DFT results

1. SiH₄ adsorbed on the clean Mo(110) surface, molecularly adsorbed at 0.89 per nm²: rev-vdW-DF2 (remark: partly dissociated, with a bond stretched by over 18%; at best metastable, as a reacted form is lower in r2SCAN+rVV10) shortest bond length between an Si atom of the adsorbate and an Mo atom of the surface 2.52 Å
2. SiBr₂CH₃ adsorbed on the Si-terminated Mo₃Si(110) surface: rev-vdW-DF2 closest Si(ads)–Mo(surf) contact 2.46 Å, closest Br(ads)–Mo(surf) contact 2.88 Å, length of the C–H bond in the adsorbed state 1.10 Å, length of the C–Si bond in the adsorbed state 1.88 Å, length of the Si–Br bond in the adsorbed state 2.45 Å
3. SiI adsorbed on the Si-terminated Mo₅Si₃(110) surface: rev-vdW-DF2 closest Si(ads)–Mo(surf) contact 2.42 Å, shortest bond from adsorbate Si to surface Si 2.62 Å, length of the Si–I bond in the adsorbed state 2.45 Å
4. SiI₂OH on tetragonal MoSi₂(112) with Si termination: rev-vdW-DF2 (remark: some starts fell apart, so it may be short-lived) closest Si(ads)–Mo(surf) contact 2.46 Å, shortest bond from adsorbate Si to surface Si 2.78 Å, closest I(ads)–Si(surf) contact 2.69 Å, length of the O–H bond in the adsorbed state 0.99 Å, length of the O–Si bond in the adsorbed state 1.65 Å, r_max(Si–I), adsorbate-internal bonds 2.77 Å